Computed values

ZB indium phosphide, Au substitutional on In
functional: DD-RSH-CAM
distance from the Au atom to its nearest neighbour, P (charge 0): 2.42 Å
displacement of the Au atom from the lattice site (charge 0): 0.11 Å
distance from the Au atom to its nearest neighbour, P (charge -1): 2.44 Å
displacement of the Au atom from the lattice site (charge -1): 0.03 Å
distance from the Au atom to its nearest neighbour, P (charge -2): 2.43 Å
displacement of the Au atom from the lattice site (charge -2): 0.01 Å